r²SCAN gives ordered Hf0.75Zr0.25O2 (I-42m) (+2% biaxial strain in (001), no Poisson relaxation) a lowest optical phonon at the zone centre (negative if imaginary) of -52.36 cm⁻¹, a mean electronic relative permittivity of 4.823, a long-wavelength refractive index (mean over directions) of 2.196 and a birefringence (extraordinary less ordinary index) of -0.156. PBEsol predicts that Cs2CdSi (Cmcm) has a lowest optical phonon at the zone centre (negative if imaginary) of 33.43 cm⁻¹. HISS predicts that BaCa2Sn (Cmcm) has a lowest optical phonon at the zone centre (negative if imaginary) of 50.93 cm⁻¹. MACE-MPA-0 (machine-learned potential) predicts that Li4UO5 (I4/m) (+0.75% isotropic strain within the (001) plane) has a lowest optical phonon at the zone centre (negative if imaginary) of 144.2 cm⁻¹. PET-OMat-S (machine-learned potential) predicts that KCu4Bi3 (P4/mmm) has a lowest optical phonon at the zone centre (negative if imaginary) of 32.87 cm⁻¹. PET-OMat-S (machine-learned potential) predicts that Au5InS4 (P-1) has a lowest optical phonon at the zone centre (negative if imaginary) of 27.94 cm⁻¹. MACE-MPA-0 (machine-learned potential) predicts that Mg2CuScS4 (I-42m) has a lowest optical phonon at the zone centre (negative if imaginary) of 81.16 cm⁻¹. PET-MAD-S 1.6 (machine-learned potential) gives VZr5C6 (C2/m) a lowest optical phonon at the zone centre (negative if imaginary) of 126.7 cm⁻¹. MACE-MPA-0 (machine-learned potential) gives MgSc2HfO6 (R3) a lowest optical phonon at the zone centre (negative if imaginary) of 164.2 cm⁻¹. PBEsol predicts that BaMgSbH (P4/nmm) has a lowest optical phonon at the zone centre (negative if imaginary) of 65.72 cm⁻¹. MACE-MPA-0+D3(BJ) (machine-learned potential) predicts that Sn2WMoS8 (P3m1) has a lowest optical phonon at the zone centre (negative if imaginary) of 18.57 cm⁻¹. SevenNet-0 (machine-learned potential) gives Sn2GeSiO8 (I-4) a lowest optical phonon at the zone centre (negative if imaginary) of 91.65 cm⁻¹. PBEsol predicts that Sc2PdCu2 (I4/mmm) has a lowest optical phonon at the zone centre (negative if imaginary) of 114.7 cm⁻¹. SOGGA predicts that RuNiPtAl (F-43m) has a lowest optical phonon at the zone centre (negative if imaginary) of 147.5 cm⁻¹. PET-OMat-S (machine-learned potential) gives NbMoRuCo (F-43m) a lowest optical phonon at the zone centre (negative if imaginary) of 111.3 cm⁻¹. PBEsol gives ordered InP0.4Sb0.6 (Immm) a lowest optical phonon at the zone centre (negative if imaginary) of 21.09 cm⁻¹. PET-MAD-S 1.6 (machine-learned potential) predicts that CuGaCl4 (I-4) has a lowest optical phonon at the zone centre (negative if imaginary) of 64.00 cm⁻¹. SevenNet-0 (machine-learned potential) gives Ti4FeAu (P4/mmm) a lowest optical phonon at the zone centre (negative if imaginary) of 51.60 cm⁻¹. PET-OMAD-S (machine-learned potential) gives Ag8Al (I4/mmm) a lowest optical phonon at the zone centre (negative if imaginary) of 88.37 cm⁻¹. r2SCAN+D3(BJ) predicts that C6H4BCl3N2Se (C2/m) (at 1.5 GPa) has a lowest optical phonon at the zone centre (negative if imaginary) of 62.72 cm⁻¹. PET-OMat-S (machine-learned potential) predicts that GdZn2Ge2 (I4/mmm) has a lowest optical phonon at the zone centre (negative if imaginary) of 55.85 cm⁻¹. SevenNet-l3i5 (machine-learned potential) gives K3NbO4 (I-42m) a lowest optical phonon at the zone centre (negative if imaginary) of 84.78 cm⁻¹. PBEsol gives Cu2Ag6In (Immm) a lowest optical phonon at the zone centre (negative if imaginary) of 78.87 cm⁻¹. PBEsol gives UReB3 (P63/mmc) (+0.8% uniaxial strain along [11-20]) a lowest optical phonon at the zone centre (negative if imaginary) of 122.9 cm⁻¹. PBEsol gives Ag2SrSnSe4 (I-42m) a lowest optical phonon at the zone centre (negative if imaginary) of -35.07 cm⁻¹. SevenNet-l3i5 (machine-learned potential) gives Ti6CoS2 (P-62m) a lowest optical phonon at the zone centre (negative if imaginary) of 82.74 cm⁻¹. PET-OMAD-S (machine-learned potential) predicts that Ag2Sn3 (P63/mmc) has a lowest optical phonon at the zone centre (negative if imaginary) of 27.50 cm⁻¹. PET-OMat-S (machine-learned potential) predicts that Ba4Se3 (R-3m) has a lowest optical phonon at the zone centre (negative if imaginary) of 31.63 cm⁻¹. r2SCAN+D3(BJ) gives scandium aluminate (ScAlO3) (P21/m) a lowest optical phonon at the zone centre (negative if imaginary) of 123.8 cm⁻¹, a mean electronic relative permittivity of 3.321 and a long-wavelength refractive index (mean over directions) of 1.822. MACE-MPA-0 (machine-learned potential) predicts that Fe2AgAl3 (P4/mmm) has a lowest optical phonon at the zone centre (negative if imaginary) of 77.24 cm⁻¹. HSE06 predicts that Ca6IrO (P-31m) has a lowest optical phonon at the zone centre (negative if imaginary) of 61.57 cm⁻¹. PET-OMat-S+D3(BJ) (machine-learned potential) predicts that CsKSn2As2 (P3m1) has a lowest optical phonon at the zone centre (negative if imaginary) of 36.37 cm⁻¹.